DFT results

crystal	case	theory	remark	EB(C 1s) (adsorbate-free surface E_vac = 0, calibrated to one experimental line) [eV]
amorphous SiO₂ surface with OH at an areal density of 4.1 nm⁻²	C atom (in a molecule with no bond to the surface; bonded to 3 F and C; one of 2 alike) of intact adsorbed hexafluoroacetylacetone (enol), θ = 0.69 nm⁻²	r²SCAN ΔSCF on r²SCAN+rVV10 geometries	its lab check passed, but had no case like this; one small patch, and a learned potential made the glass; the surface is metastable, as it has a lower form	298.40
bare monoclinic-phase HfO₂ (001) substrate	C atom (bonded to 2 C and N) of intact adsorbed aniline, θ = 0.95 nm⁻²	HSE06 ΔSCF on r²SCAN+rVV10 geometries	its lab check passed, but had no case like this; the surface is metastable, as it has a lower form	291.58